First-principles data

According to r²SCAN+rVV10, a surface O atom (bonded to 3 Hf, and to Hf of the adsorbate; 1.3 Å below the adsorbate-free surface's top heavy atom) beside the adsorbed product of the step O-Hf(NMe2)3* → O-HfH(NMe2)2* + MeN=CH2 (earlier: Hf(NMe2)4 binds at O-H and loses NMe2 as HNMe2) on OH-terminated m-HfO2(-111) (terminal OH: 2.3 nm⁻², bridging OH: 2.3 nm⁻²) (at a coverage of 0.76/nm²) (remark: the product may have lower forms) has a shortest bond length O-Hf of 2.19 Å, a longest bond length O-Hf of 2.30 Å and a bond length O-Hf (to the adsorbate) of 2.14 Å.